DFT results

bilayer of GaSe-type Ga2SSe (Se-Ga-Ga-S from the bottom) on HfS2 sliding from AbC AccA to AbC BaaB stacking, stacking listed bottom to top, anions in uppercase, layers strained to a common in-plane lattice constant / LDA (remark: not checked against measurements) / ideal interlayer shear strength for sliding from AbC AccA stacking: 415 MPa
a 2-atom Ru cluster on Si(100)-(2×1), with one H on each dimer atom, lowest form found, including any reaction with the surface / PBEsol (remark: the same calculation in r2SCAN+rVV10 missed its lab check; an atom lies within the surface; the lowest form lies wholly beneath the top layer; it reacts with the surface, and a lower structure may well be missing) / binding energy per atom relative to isolated adatoms (positive = bound): 0.44 eV / formation energy per atom relative to the bulk metal: 1.05 eV
amorphous HfO₂ with 6.7 OH groups/nm², surface O atom (bonded to Hf, and to Si of the adsorbate; accepting an H bond from O; level with the adsorbate-free surface's top heavy atom) beside reacted SiMe2Cl2 (split into C2H6ClSi (on O) and Cl (on Hf)), areal coverage of 0.84 per square nanometer / r2SCAN on r2SCAN+rVV10 geometries (remark: one small patch, and a learned potential made the glass; other products may be lower) / Bader effective charge of oxygen in the ground state: -1.49 e / Bader atomic charge q(O) in the core-hole final state, hole charge counted: -0.87 e
OH on the (0001) face of β-Si₃N₄ carrying 6.0 Si–H and 6.0 NH per square nanometre, molecular adsorption, coverage 0.67 nm⁻² / r2SCAN+rVV10 (remark: at best metastable, as a reacted form is lower in r2SCAN+rVV10; a bond of the surface opens) / deformation energy of the surface: 3.51 eV / E_def(adsorbate): 0.02 eV / interaction energy (E_int) of the distorted fragments, adsorbate and surface: -4.82 eV / nonlocal correlation contribution to the adsorption energy (dispersion): -0.13 eV / zero-point energy change upon adsorption (ΔZPE): 0.12 eV / highest adsorbate harmonic frequency: 3000 1/cm
reaction Al(dmap)Cl* → AlCl* + dmap* on Al/Cu-terminated η2-CuAl(001) (axes b < c < a), dmap: 1-dimethylamino-2-propoxide / harmonic transition-state theory on optB88-vdW//rev-vdW-DF2 (remark: the same calculation in rev-vdW-DF2 missed its lab check on barriers; DFT didn't follow the whole path) / log10 k_fwd (s⁻¹) at 200 °C: -0.7 / log10 k_fwd (s⁻¹) at 300 °C: 1.7 / log10 k_fwd (s⁻¹) at 400 °C: 3.4 / log10 of the backward rate constant in site⁻¹ s⁻¹ at 300 °C and unit coverages: 5.9
InP (indium phosphide), Mg(In)–V(P) pair, charge +1, spin 1/2, about C3v symmetry, nucleus: In with 4 P at 2.55 to 2.59 Å, 4.03 Å from the atom with the most spin, mean of 3 alike / r2SCAN on HSE06 geometries (remark: this charge is never the stable one; the isotropic part lacks core polarization; in a test radical the isotropic part was over 25% off the all-electron value) / ¹¹⁵In isotropic hyperfine constant: 26.7 MHz / ¹¹⁵In anisotropic HF coupling A_aniso (A∥ = A_iso + 2A_aniso): 2.98 MHz
amorphous indium-zinc oxide (2:1 In:Zn), O atom (of a hydroxyl; neighbours Zn at 2.02 Å (which has 4 O), Zn at 2.13 Å (5 O), In at 2.24 Å (6 O); H at 0.982 Å; 0.98 Å from the defect) at interstitial H (charge +1; as a hydroxyl; nearest metals Zn at 2.3 Å, In at 2.6 Å, In at 2.6 Å, Zn at 2.6 Å and In at 2.9 Å), 1 eV broadening applied, energy calibrant: measured ZnO peak / r2SCAN with a full core hole (remark: not checked against measurements; a learned potential made the glass) / peak absorption cross section at the oxygen K edge (1st peak out of 2): 1.42 Mb / O K-edge XANES peak height (absolute cross section, 2nd of 2 peaks): 0.91 Mb
Ti_ad on Si-terminated C54-TiSi₂(011), top atoms shifted to the lowest form found in the cut's own cell, with a the shortest axis and c the longest / r2SCAN (remark: this method missed its lab check on pure metals' adatoms; its lowest form is Si vacancy plus Si adatom plus Ti adatom; a lower path may exist; a lower form of the defect may exist; uses lower magnetic states in which it wasn't relaxed; this form of the face wouldn't be stable in equilibrium) / migration barrier along [-100]: 1.57 eV / E_saddle (along [-100], relative to the unreconstructed defect): 1.29 eV / Em⊥, migration barrier perpendicular to the [-100] direction: 1.61 eV / Em across [-100] (from the lowest metastable state on the path): 1.33 eV